Formula & Symmetry & Case & observed & Method & Result \\
\hline
Pb3Sn2Se5 & R-3m & (11-20) surface, 4.3 Å film & - & HSE12 & theoretical direct band gap 2.065 eV \\
Pd6AgBi & P4/mmm & neutral Ag-on-Bi antisite, 32-atom cell & - & HISS & density of electronic states g(E) within roughly 0.4 eV on either side of the Fermi level 0.510 states/eV per atom \\
NbRh & #10 & - & NbRh (phase not stated): band gap = 0 eV (a metal, no gap) & HSE03 & theoretical energy band gap 0.00 eV \\
RuPdZnGa(110) & #216 & 4.2 Å thick film & - & PET-MAD-S 1.6 (machine-learned potential) & specific surface energy 1.71 J/m^2 \\